[B3LYP-D4/C-PCM] second transition state in the aqueous cleavage of the B-O bond of BF2-OSi(OH)3 (a cluster model of borosilicate glass) by water (helped by NH3), 3 further explicit waters, etchant at 1 mol/L, associative path; at this point: H transfer: B-O distance (bond to the leaving group) = 1.483 Å, magnitude of the imaginary frequency = 446 cm-1
[B3LYP-D4/C-PCM] the first intermediate in the aqueous cleavage of the B-O bond of B(OH)2-OSi(OH)3 (a cluster model of borosilicate glass) by HF, 4 further explicit waters, etchant at 1 mol/L, associative path; at this point: adduct: B-O distance (bond to the leaving group) = 1.464 Å, B-F distance (new bond) = 1.441 Å, angle between the new bond and the bond to the leaving group = 106 degrees